Computed values

bixbyite In₂O₃, Tc_In center, on the In site with 6 O neighbours at a mean 2.19 Å, net spin 1 μB at charge +3 and 2 μB at charge +2
functional: DFT (r2SCAN)
remark: the host also self-traps holes; such energies were too low in their lab check
vertical photoionization energy (hole release from charge +3): 1.15 eV